## monoclinic Na₂PbIn₂O₆ (space group C2/m), (101̄) facet
DFT (r2SCAN) results
γ_surf: 0.74 J/m^2

## Ta2CTe2 (space group P-3m1), (0001) surface
DFT (LDA) results
γ_surf: 0.13 J/m^2

## hexagonal niobium disilicide, (101̄1) facet
DFT (r2SCAN) results
γ_surf: 1.94 J/m^2

## CaMg3Cd12Te16 (space group I-43m), (211) surface
DFT (r2SCAN) results
γ_surf: 0.45 J/m^2

## monoclinic ScHf₅N₅ (space group C2/m), (201) facet
DFT (r2SCAN) results
γ_surf: 2.11 J/m^2

## Pd3S4 (space group Fd-3m), (211) surface
DFT (r2SCAN) results
γ_surf: 0.75 J/m^2

## tetragonal FeCo₂ (space group P4/mmm), (103) facet
RPBE results
γ_surf: 2.04 J/m^2

## LaSb3O9 (space group Cmcm), (100) surface
DFT (r2SCAN) results
γ_surf: 1.18 J/m^2

## rock-salt tin telluride, (110) facet
DFT (r2SCAN) results
γ_surf: 0.24 J/m^2

## Sc5Ge2 (space group C2/c), (20-1) surface
DFT (r2SCAN) results
γ_surf: 1.29 J/m^2

## tetragonal MgIn₂SnAs₄ (space group I4̄2m), (103) facet
r²SCAN+rVV10 results
γ_surf: 0.79 J/m^2

## Gd3YO6 (space group R-3), (21-31) surface
DFT (r2SCAN) results
γ_surf: 1.23 J/m^2